Computed values

compound, system, theory, remark, result
(101) face of α-cristobalite (SiO2) bearing 4.9 single silanols (≡Si–OH) per square nanometre, "reaction Zn-O-H* + SiCl4 → Zn-O-SiCl3* + HCl (next cycle's ligand exchange; following O-H* + ZnMe2 → O-ZnMe* + CH4 and then O-ZnMe* + H2O → O-Zn(OH)* + CH4; the grafted Zn is bonded to one O and one OH of the surface), computational cell spanning 1.63 nm^2", transition-state theory on RPBE//r2SCAN+rVV10, r2SCAN+rVV10 missed its lab check on barriers; a higher saddle may lie on the way; other bonds change too; this method's largest rise lies between other states, "log10 of the rate of crossing the barrier in s⁻¹ (from the gas at 1 Torr, per free site, 100 °C) -5.8; log10 of the rate of crossing the barrier in s⁻¹ (from the gas at 1 Torr, per free site, 200 °C) -4.4; log10 of the rate of crossing the barrier in s⁻¹ (from the gas at 1 Torr, per free site, 300 °C) -3.4; log10 of the rate of crossing the barrier in s⁻¹ (from the gas at 1 Torr, per free site, 400 °C) -2.7"
H-terminated Ge(110) (one H per surface Ge atom), "etch step (*Ge)(*GeH)2GeF + HF(g) → (*GeH)2GeF2 + *GeH (HF breaking the Ge-Ge back bond), lateral cell size: 1.36 nm²", transition-state theory on r2SCAN+rVV10, this method missed its lab check on barriers, "log10 of the rate of crossing the barrier in s⁻¹ (from the gas at 1 Torr, per free site, 25 °C) -18.9; log10 of the rate of crossing the barrier in s⁻¹ (from the gas at 1 Torr, per free site, 250 °C) -9.4; log10 of the rate of crossing the barrier in s⁻¹ (from the gas at 1 Torr, per free site, 600 °C) -4.3; log10 of the rate constant of crossing the barrier in s⁻¹ (from the adsorbed state, 25 °C) -15.9; log10 of the rate constant of crossing the barrier in s⁻¹ (from the adsorbed state, 250 °C) -3.7; log10 of the rate constant of crossing the barrier in s⁻¹ (from the adsorbed state, 600 °C) 2.8"